Calculated properties

- α-quartz SiO2 (P3221), Pt on Si's site, net spin 1 μB at charge -3 and 0 μB at charge -4: DD-r2SCAN (remark: one charge is never the lowest (negative U); an unsure charge correction; such values missed their lab check) classical (Franck-Condon) emission energy for radiative electron capture at charge -3 0.18 eV, vertical absorption energy for exciting an electron from the defect at charge -4 to the conduction band 3.16 eV, Eem^vert (h⁺ capture, initial q = -4) 7.42 eV, vertical photoionization energy for hole emission from charge state -3 10.40 eV